Compound & Case & Method & Remark & Result \\
\hline
the gas-phase dissociative electron attachment e⁻ + InMe3(PMe3) → InMe2(PMe3)⁻ + CH3 & - & B2GP-PLYP-D3(BJ)//ωB97X-D3(BJ) & not checked against measurements & thermochemical threshold energy at 0 K 1.96 eV \\
an O vacancy near the interface of amorphous HfO2 on amorphous In3GaZn2O8 & 2.8 Å into the amorphous In3GaZn2O8 from interface 2, at a site bonded to 3 In + 1 Zn & HSE06 & one site in one model & net spin moment (charge state 0) 0.00 μB; shortest distance across the vacancy, In-In (charge state 0) 2.90 Å \\
amorphous SiO2 with 4.1 OH per nm² & reaction O-H* + Zr(NMe2)4 → O-Zr(NMe2)3* + HNMe2 (Zr(NMe2)4 = tetrakis(dimethylamido)zirconium) at a full inhibitor layer of (dimethylamino)trimethylsilane (bound by SiMe3(NMe2) + H* → SiC3H9* + C2H7N; 2.8 per nm²), 1.45 nm² cell & r2SCAN+rVV10 & not checked against measurements; one patch of a glass that a learned potential made; the slab has a lower form & transition-state energy (relative to the separated reactants) 0.74 eV; activation barrier (from the adsorbed state) 1.48 eV; reaction energy (from the separated reactants to the adsorbed products) -0.09 eV; reaction energy (from the separated reactants to the separated products) 0.12 eV \\
InGaZnO4 quenched into the amorphous state at 270 K ps⁻¹ & In atom (neighbours O at 2.04, 2.09, 2.10, 2.18 and 2.33 Å; nearest metal Ga at 2.98 Å; 4.19 Å from the defect) at an O vacancy (charge +1; the missing O was bonded to 2 In and 1 Ga; nearest metals Ga at 2.0 Å, In at 2.3 Å, In at 2.6 Å, Zn at 2.8 Å and In at 3.1 Å) & HSE06 on r2SCAN geometries & not checked against measurements; a learned potential made the glass; this method's Ga and In couplings were 30 to 70% too small in two measured radicals; the isotropic part lacks core polarization; this form is never the stable one in HSE06 & isotropic ¹¹⁵In hyperfine coupling 159 MHz; principal ¹¹⁵In hyperfine value (smallest in size) 156 MHz; principal ¹¹⁵In hyperfine value (middle in size) 157 MHz; principal ¹¹⁵In hyperfine value (largest in size) 163 MHz \\
reaction HI* → H* + I* on Sc/Si-terminated ScSi(010) (axes c < a < b) & - & harmonic transition-state theory on rev-vdW-DF2 & this method missed its lab check on barriers; the saddle is mainly another motion than the bond's breaking & log10 of the forward rate constant in s⁻¹ (200 °C) 12.0; log10 of the forward rate constant in s⁻¹ (300 °C) 12.1; log10 of the forward rate constant in s⁻¹ (400 °C) 12.2; log10 of the reaction probability per collision from the gas (300 °C) 0.0 \\
clean (0001) surface of ruthenium & reaction [C2H3O2]* + HfCp(OMe)3 → OMe* + [C2H3O2]Hf(C5H5)(OMe)2* (HfCp(OMe)3 = (cyclopentadienyl)trimethoxohafnium) at a full inhibitor layer of acetic acid (bound by AcOH → C2H3O2* + ½ H2; 7.6 per nm²), 1.57 nm² supercell & r2SCAN+rVV10 & not checked against measurements; from a constrained structure, not a true saddle; its electronic state is in doubt & transition-state energy (relative to the separated reactants) 4.58 eV; activation barrier (from the adsorbed state) 5.14 eV \\
H interstitial in 2:2:1 (In:Ga:Zn) amorphous In-Ga-Zn oxide & simulation cell of 168 atoms, sample ID 4 & HSE06 (relaxed in HSE06) + transition-state theory with r2SCAN prefactors & a learned potential made the glass; the activation energy is too high, to judge by measurements & log10 of the defect's diffusivity in cm²/s (charge +1, at 100 °C) -18.6; log10 of the defect's diffusivity in cm²/s (charge +1, at 200 °C) -15.1; log10 of the defect's diffusivity in cm²/s (charge +1, at 300 °C) -12.9; log10 of the defect's diffusivity in cm²/s (charge +1, at 400 °C) -11.3 \\
pristine copper (111) surface & one impact of a neutral 25 eV Ar atom, incident along the normal, on a line that passes 1.39 Å from Cu at the top and 1.43 Å from Cu at the top, slab at 0 K & r2SCAN molecular dynamics & one trajectory, not a mean & kinetic energy of the atoms that stay (at the run's end, after 271 fs) 3.86 eV; gain in potential energy (at the run's end, after 271 fs) 10.95 eV; energy carried off by the damping that stands for the surrounding solid (at the run's end, after 271 fs) 8.66 eV \\
gaseous ZrH2⁺ & doublet, cation of: zirconium dihydride & ωB97X-D3(BJ) & - & zero-point energy 0.266 eV \\
a-In–Ga–Zn–O with cation ratio In:Ga:Zn = 2:1:1 & O atom (bonded to 3 In and 1 Zn at 1.93 to 2.49 Å), quenched structure 2, no defects & LAK on r2SCAN geometries & such values missed their lab check; a learned potential made the glass & quadrupole coupling C_Q of ¹⁷O 1.70 MHz \\
TiBr/Al3Ti(110) (Al-terminated) & - & optB88-vdW//rev-vdW-DF2 & the same calculation in rev-vdW-DF2 missed its lab check; the program warned about an electronic state & formation energy (against Ti(s), HBr(g) and H2(g)) -1.68 eV \\
2L ZrSe2 with antiparallel AbC-AcB stacking order & strain: -4% biaxial, stacking order: bottom → top, anions: uppercase & HSE06-D3(BJ) on r2SCAN+rVV10 geometries & not checked against measurements & electrostatic potential step (vacuum above minus below) 81.2 mV \\
4H-SiC & zirconium replacing silicon, 4H polytype, charge 0, on the Si site with 4 C at 1.88 to 1.89 Å, atom: C with 4 Si at 1.91 to 1.93 Å and 1 Zr at 3.01 Å, 3.0 Å from the defect & r2SCAN & - & Bader charge of C (ground state) -2.71 e; change in the Bader charge of C (from the perfect crystal) 0.02 e \\
atomic Cl adsorbed on TiN(111), with a full layer of F in the places of the next N & coverage 1.08 per nm² & vdW-DF2 & not checked against measurements; an idealized termination; a bond of the surface opens & adsorption energy (negative if bound) -2.16 eV; adsorption energy (against half a free Cl2 molecule) -1.02 eV \\
amorphous Ga-Zn mixed oxide with a molar Ga-to-Zn ratio of 2:1 & Ga atom (bonded to 4 O at 1.82 to 1.87 Å) (the lower in coupling of 2 such), quenched structure 1, no defects & r2SCAN with semicore states & such values missed their lab check; a learned potential made the glass & quadrupole coupling C_Q of ⁷¹Ga 15.8 MHz \\
pristine Cu2O(111) & ordered monolayer of the amine C6H7N (R-NH2 → RNH2*, R = phenyl), areal density 3.23 nm⁻², 1-molecule supercell & rev-vdW-DF2 & this kind of calculation missed its lab check; a non-stoichiometric surface may be more stable; includes a rearrangement of the surface & monolayer thickness (from the uncoated surface's top atom to the molecules', not counting H) 3.9 Å \\
unsupported 6-cation-layer Hf0.5Zr0.5O2 (001) slab cleaved from the tetragonal P42/nmc phase & indexed using lattice parameters 3.6, 3.6 and 5.2 Å, alternating planes of hafnium and zirconium, uptake of 2 H2O per 26 Å² cell on each face & PBEsol on r2SCAN+rVV10 geometries & not checked against measurements & energy of the crystal that it was cut from relative to the bulk monoclinic (P21/c) phase 106.7 meV per cation \\
baddeleyite-type HfO2 & nickel replacing hafnium, lowest-energy structure taken separately for each charge & DD-r2SCAN & the spin is unsure; not checked against measurements & transition level above valence band (0/-1) 1.51 eV; pressure coefficient of the transition level's height above the valence band (0/-1) -1 meV/GPa; pressure coefficient of the transition level's depth below the conduction band (0/-1) 9 meV/GPa \\
Si27C18O45H54 supercell representing low-k OSG (SiCOH) with 2 terminal methyls per 3 Si & one N2 molecule & r2SCAN on r2SCAN+rVV10 geometries & not checked against measurements; the glass is a bond-switching model; in some cells the top is approximate, as no saddle converged, or the gas only turns or shifts at the saddle, or what the saddle joins is unconfirmed, or one of the path's saddles is unconfirmed, so the barrier may be too low & barrier to permeation (highest point of the easiest path through the glass, relative to the free gas, median over 5 cells) 0.36 eV; barrier to diffusion (highest point of the easiest path through the glass, relative to the lowest site, median over 5 cells) 0.38 eV \\
dissociative electron attachment to gas-phase NHF yielding NF⁻ + H & - & ωB97M-V//ωB97X-D3(BJ) & not checked against measurements & thermochemical threshold energy at 0 K 2.93 eV \\
gas-phase dissociation TaCl5(NCMe) → TaCl4(NCMe) + Cl & NCMe: acetonitrile & PBE0-D3(BJ)//ωB97X-D3(BJ) & not checked against measurements & bond dissociation energy at 0 K 3.57 eV \\
BH2(NH3) → BH2 + NH3 (gas phase) & - & PBE0-D3(BJ)//ωB97X-D3(BJ) & not checked against measurements & bond dissociation energy at 0 K 1.44 eV \\
wurtzite AlN with 8.33% Mg and 8.33% Ti on the cation sublattice & (0001) growth plane, -1% biaxial strain, disorder represented by a single quasi-random Al40Mg4Ti4N48 supercell & PBEsol & the same calculation in r2SCAN+rVV10 missed its lab check & optical permittivity perpendicular to c 4.96; optical permittivity along c 5.36 \\
the gas-phase reaction RhBr3 + NH3 → RhBr2(NH2) + HBr & - & CCSD(T)//PBE0-D3(BJ) & not checked against measurements; a ground state's spin is unsure & reaction enthalpy at 298 K 26.9 kJ/mol \\